Simulation summary

With r²SCAN+rVV10, we obtain for AgSbTe (C2/m, no. 12) a surface energy γ of the lowest-energy face in its most stable termination of 0.29 J m⁻² and an electron work function for the energetically most favorable surface orientation and termination of 4.49 eV.
With r²SCAN, we obtain for Ru3Hf3GeSb2(20-21) (P-62m, no. 189) a surface energy γ of 1.3 J m⁻².
Calculations on Cd3Te2Se (Cmc2_1, no. 36) with G0W0 with spin-orbit coupling yield a theoretical energy band gap of 1.6 eV.
Calculations on the (011) surface of La2SiO4Se (Pbcm) with r²SCAN yield a surface energy γ of 0.8 J m⁻².